Calculated properties

crystal	space group	case	method	remark	result
Ca₁.₅Sr₂.₅IrO₆	R3̄c, no. 167	random mixed crystal	r²SCAN	-	mixing energy 3.9 meV per atom; ΔH_mix/[x(1 − x)] 0.046 eV per shared site; net spin magnetization 0.09 μB/atom; calculated density 6.09 g/cc; unit-cell volume increase over the Vegard value 0.4 %
orthorhombic MgGeN2	Pna21	interstitial N, in the growth that favours it most	r2SCAN with HSE06 band edges	-	midgap formation energy 5.07 eV
Al₄(P₂S₆)₃	C2, no. 5	missing aluminum atom (v_Al), site 2a at 0 0.35 0, in the growth that favours it most	r2SCAN+rVV10 with HSE06 band edges	-	midgap formation energy 0.63 eV
TaN	P-6m2	Cr migration by the vacancy mechanism, WC-type, on Ta's site, paired with a vacancy of Ta	r²SCAN	-	Em in the (0 0 1) plane 3.22 eV; energy of the highest-lying transition state in which the impurity atom moves 2.29 eV; upper bound on the 3D migration barrier 4.24 eV
ScₓMg₁₋ₓS (x = 0.5)	Fm3̄m, no. 225	random mixed crystal	r²SCAN	-	mean Sc–S NN distance 2.63 angstrom; mean Mg–S NN distance 2.59 angstrom
HfₓZr₁₋ₓS₂ (x = 0.257)	P3̄m1, no. 164	random mixed crystal	HSE	-	band gap from the valence band maximum to the conduction band edge at M 1.85 eV; energy gap Eg from the VBM to the CB valley at k ≈ (0, 0.29, 0.26) 2.05 eV
zincblende InP	-	antimony atom occupying a phosphorus lattice site (Sb_P), in the growth that favours it most	r2SCAN+rVV10 with HSE06 band edges	-	defect formation energy ΔHD,q (q = 0, EF = EV) 0.39 eV
GaVO₄	Cmcm, no. 63	chlorine atom occupying an oxygen lattice site (Cl_O), site 8f at 0 0.24 0.03, in the growth that favours it most	r2SCAN with HSE06 band edges	further charges may be stable	midgap formation energy 1.78 eV
LiGaBr₄ (133̄)	P2₁/c, no. 14	0.5 Br (out of LiGaBr₄) termination above half a layer of LiGaBr₄, LiGaBr₃.₅ (out of LiGaBr₄) and LiGaBr₄	r2SCAN+rVV10	-	shift of the outer Br atoms toward the vacuum, relative to the slab midplane -0.15 angstrom
Cu₂ZnSnSe₃S	P1, no. 1	fluorine atom occupying a sulfur lattice site (F_S)	r2SCAN with HSE06 band edges	further charges may be stable	(+1/-1) level relative to the valence band maximum 0.63 eV; (+1/-1) level's depth below the conduction band minimum 0.27 eV
La3CuSnSe7	P63	Cu on La's site	r2SCAN+rVV10 with HSE06 band edges	further charges may be stable	(-1/-2) level relative to the valence band maximum 0.78 eV; (-1/-2) level's depth below the conduction band minimum 1.40 eV
hexagonal GaP	-	sulfur atom occupying a phosphorus lattice site (S_P)	r2SCAN with HSE06 band edges	further charges may be stable	(+1/-1) level relative to the valence band maximum 2.11 eV; (+1/-1) level's depth below the conduction band minimum 0.05 eV